Computed values

[G₀W₀@r²SCAN, with the vacuum from r²SCAN] praseodymium oxytelluride (Pr₂O₂Te) (I4/mmm), (001) face (remark: about 1.8 eV less on a face of like energy; 4f levels left out): G0W0 electron affinity = 3.96 eV, ionisation potential of the most stable crystal face from one-shot GW = 7.04 eV
[G₀W₀@r²SCAN, with the vacuum from r²SCAN] Sr6CdZr(BO3)6 (R-3), (3-2-12) surface: G0W0 electron affinity = 0.92 eV, ionisation potential of the most stable crystal face from one-shot GW = 7.93 eV
[G₀W₀@r²SCAN, with the vacuum from r²SCAN] Sr₂MgTeO₆ (C2/m), (110) face (remark: about 2.2 eV more on a face of like energy): G0W0 electron affinity = 0.60 eV, ionisation potential of the most stable crystal face from one-shot GW = 6.21 eV
[G₀W₀@r²SCAN, with the vacuum from r²SCAN] Ba2SrTeO6 (R-3), (01-12) surface (remark: from the mean of two faces 0.7 eV apart; about 1.2 eV less on a face of like energy): G0W0 electron affinity = 0.15 eV, ionisation potential of the most stable crystal face from one-shot GW = 6.19 eV
[G₀W₀@r²SCAN, with the vacuum from r²SCAN] Ho3ScO6 (R-3), (21-34) surface (remark: 4f levels left out): G0W0 electron affinity = 0.17 eV, ionisation potential of the most stable crystal face from one-shot GW = 6.89 eV
[G₀W₀@r²SCAN, with the vacuum from r²SCAN] barium zirconium borate (BaZr(BO₃)₂) (R3̄c), (0001) face (remark: about 2.8 eV more on a face of like energy): G0W0 electron affinity = -1.21 eV, ionisation potential of the most stable crystal face from one-shot GW = 5.94 eV
[G₀W₀@r²SCAN, with the vacuum from r²SCAN] γ-tricalcium phosphate, (0001) face: G0W0 electron affinity = -2.33 eV, ionisation potential of the most stable crystal face from one-shot GW = 6.58 eV
[band alignment in G0W0 (on r²SCAN's bands)] La₃GaO₆ (Cmc2₁), (110) face: G0W0 electron affinity = 0.01 eV
[G₀W₀@r²SCAN, with the vacuum from r²SCAN] orthorhombic zinc germanium nitride (Pna2₁), (010) face: G0W0 electron affinity = 3.90 eV, ionisation potential of the most stable crystal face from one-shot GW = 7.35 eV
[G₀W₀@r²SCAN, with the vacuum from r²SCAN] BaGaH₅ (Pmn2₁), (101̄) face (remark: about 0.8 eV less on a face of like energy; a learned potential puts a cut that couldn't be used 0.14 J/m² lower): G0W0 electron affinity = 2.62 eV, ionisation potential of the most stable crystal face from one-shot GW = 7.93 eV
[G₀W₀@r²SCAN, with the vacuum from r²SCAN] MgAlH₅ (C222₁), (001) face: G0W0 electron affinity = 2.24 eV, ionisation potential of the most stable crystal face from one-shot GW = 7.98 eV
[G₀W₀@r²SCAN, with the vacuum from r²SCAN] CaGaH₅ (P2₁), (101̄) face: G0W0 electron affinity = 1.78 eV, ionisation potential of the most stable crystal face from one-shot GW = 8.56 eV